Calculated properties

At the r2SCAN meta-GGA level, K2NiF4-type Sr₂TiO₄ shows a magnetic moment per atom of 0.00 μ_B/atom.
At the r2SCAN meta-GGA level, BiTaOF₆ (Cmme) shows a magnetic moment per atom of 0.00 μ_B/atom.
According to r2SCAN+rVV10, NaCaBiSe₃ (Cc) has a magnetic moment per atom of 0.00 μ_B/atom.
According to r2SCAN meta-GGA, AgCd(NO₂)₃ (R3) has a magnetic moment per atom of 0.00 μ_B/atom.
At the r2SCAN meta-GGA level, BaHfSeS2 (Pnma) shows a magnetic moment per atom of 0.00 μ_B/atom.
According to vdW-DF-cx, TlBiTe₂ (R3̄m) has a magnetic moment per atom of 0.00 μ_B/atom.
At the rev-vdW-DF2 level, LuSbSe (P4/nmm) shows a magnetic moment per atom of 0.00 μ_B/atom.
At the DFT (PBEsol) level, ScRhPdPb (I4̄m2) shows a magnetic moment per atom of 0.00 μ_B/atom.
At the r2SCAN meta-GGA level, V₃Co₃Ni₁₇P₆ (R3m) shows a magnetic moment per atom of 0.19 μ_B/atom.
According to r2SCAN meta-GGA, CaPb₃ (Imm2) has a magnetic moment per atom of 0.00 μ_B/atom.
At the vdW-DF-cx level, SnS (P21/m) shows a magnetic moment per atom of 0.00 μ_B/atom.
At the r2SCAN meta-GGA level, Zr₂Rh (C2/m) shows a magnetic moment per atom of 0.00 μ_B/atom.
According to r2SCAN meta-GGA, Ti₄Ag₃O (P3̄m1) has a magnetic moment per atom of 0.00 μ_B/atom.
According to r2SCAN+rVV10, PbHgO₂ (Pnma) has a magnetic moment per atom of 0.00 μ_B/atom.
At the r2SCAN+D4 level, orthorhombic SiSe₂ shows a magnetic moment per atom of 0.00 μ_B/atom.
At the r2SCAN+rVV10 level, Pd₃Bi₂S₂ (C2/m) shows a magnetic moment per atom of 0.00 μ_B/atom.
At the HSE06 hybrid DFT level, wurtzite BSb shows a magnetic moment per atom of 0.00 μ_B/atom.
According to r2SCAN meta-GGA, ZnIn₂Te₄ (I4̄) has a magnetic moment per atom of 0.00 μ_B/atom.
At the r2SCAN+rVV10 level, ThZrN2 (R-3m) shows a magnetic moment per atom of 0.00 μ_B/atom.
At the r2SCAN meta-GGA level, Zr₃CdO (Pm3̄m) shows a magnetic moment per atom of 0.00 μ_B/atom.
At the DFT (PBEsol) level, NiZn (Pmma) shows a magnetic moment per atom of 0.00 μ_B/atom.
According to r2SCAN meta-GGA, NaLiPdSe₂ (Cmc2₁) has a magnetic moment per atom of 0.00 μ_B/atom.
At the r2SCAN+D4 level, α-BiI shows a magnetic moment per atom of 0.00 μ_B/atom.
According to r2SCAN+rVV10, Bi2MgTe4 (R-3m) has a magnetic moment per atom of 0.00 μ_B/atom.